G0W0 from r²SCAN + r²SCAN+rVV10 relaxation energies predicts that interstitial Cu in Al4Sb3As [P-43m] (an ordered alloy) (remark: a lower state may be missing; spin-orbit coupling matters here, and is left out; less sure for a partly filled d or f shell; not converged with the cell's size; not checked against measurements) has a (+/0) charge transition level above the VBM of 1.45 eV.

PBE0-D3(BJ)//ωB97X-D3(BJ) predicts that the gas-phase dissociative ionization e⁻ + Y(iPr)Cl2 → Y(iPr)Cl⁺ + Cl + 2 e⁻ (remark: not checked against measurements) has a thermochemical onset at 0 K of 10.88 eV.

r2SCAN meta-GGA gives an O atom (bonded to 1 In and 2 Ga; 3.18 Å from the defect) at an O vacancy (charge +2; the missing O was bonded to 1 In, 1 Ga and 1 Zn; nearest metals Zn at 2.2 Å, In at 2.4 Å, Ga at 2.7 Å, Ga at 3.2 Å and Ga at 3.8 Å) in a-InGaZnO (In:Ga:Zn = 1:4:1) (remark: not checked against measurements; a learned potential made the glass; without the cell's charged background, about 0.2 eV higher per unit of positive charge; with the core hole its sign may differ) an initial-state chemical shift of the O 1s binding energy from its mean in the defect-free film of -0.29 eV and an initial-state chemical shift of the O 1s XPS binding energy from the same atom's defect-free value of -0.12 eV.

PBE0-D3(BJ)/SMD//B3LYP-D4 predicts that OH⁻-mediated Al–O bond scission in the Al2O3 model cluster AlF2(H2O)-OAl(OH)2(H2O) in water (3 further explicit waters, etchant at 1 mol/L, hydrolysis) (remark: this method missed its lab check; the change with temperature is unreliable; the metal has fewer neighbors than in many solids, so may react far more easily than its film; the metal may hold too few waters; ωB97M-V's barriers on metals are below measured ones; forms with a further bridge, which can be much lower, were left out) has a base-10 logarithm of the per-bond Eyring rate in s⁻¹ at 80 °C and an etchant concentration of 1 mol L⁻¹ of 11.4.

ωB97M-V/C-PCM//B3LYP-D4 predicts that the aqueous cleavage of the Zn-O bond of Zn(OH)(H2O)2-OZn(OH)(H2O)2 (a cluster model of an oxide of In, Ga, Zn or Sn, such as IGZO or ITO) by HF2⁻ with NH4⁺ (3 further explicit waters, etchant at 1 mol/L, its parts already together, a path on which the metal first binds the new group) (remark: this method missed its lab check; the metal has fewer neighbors than in many solids, so may react far more easily than its film; the metal may hold too few waters; ωB97M-V's barriers on metals are below measured ones; forms with a further bridge, which can be much lower, were left out) has a Gibbs free energy of activation ΔG‡ at 25 °C for the greatest climb from the reactants or any previously reached minimum (whether or not on the path) of 62.5 kJ/mol and a lg(k/s⁻¹) per bond from Eyring theory at 25 °C and c(preassociated etchant) = 1 mol/L of 1.8.

HSE06 hybrid DFT predicts that a Mg-for-Al substitution next to a Mg-for-Al substitution in theta-Al2O3 (charge 0, spin 1, on the Al site with 6 O at a mean 1.93 Å and the Al site with 6 O at a mean 1.93 Å, about Ci symmetry, nucleus: O with 2 Al at 1.82 to 1.96 Å and 1 Mg at 2.13 Å, with the most spin, mean of 2 alike) has a smallest-magnitude principal value of the ¹⁷O hyperfine tensor of 35.3 MHz, a ¹⁷O principal hyperfine coupling constant (middle by magnitude) of 35.5 MHz, an oxygen-17 hyperfine interaction tensor eigenvalue farthest from zero of -147 MHz and an A_iso^core(¹⁷O) of 51.0 MHz.

DFT (PBEsol) predicts that the band of the Si-O stretch of OH bonded to Si (mixed with the bend of OH bonded to Si; motion of the slab's own bonds; one mode per cell) at the reacting site after the step O-H* + Hf(NMe2)4 → O-Hf(NMe2)3* + HNMe2 on Si0.5Ge0.5(100) dimer row with OH on Si and H on Ge in every dimer, alternating side to side (1.2 nm² cell) (remark: one random arrangement of the alloy; the product may have lower forms) has a harmonic vibrational wavenumber ν̃ of 778 cm-1.

r²SCAN+rVV10//rev-vdW-DF2 predicts that the reaction Ni(tmeda)Cl2* → Ni(CH3N(CH2)CH2CH2N(CH3)CH3)Cl2* + H* on Al-terminated NiAl(100) (tmeda: tetramethylethylenediamine) (remark: the same calculation in rev-vdW-DF2 missed its lab check; the program warned about an electronic state; may be bound too weakly, as this method favours another spin; the barrier may be far too high, as the path may not begin at the reactant's lowest pose; it probably has a faster way to split) has a forward barrier E_a,fwd, referenced to the adsorbed reactant of 1.52 eV and a transition-state energy relative to the gas-phase reactant of -3.33 eV.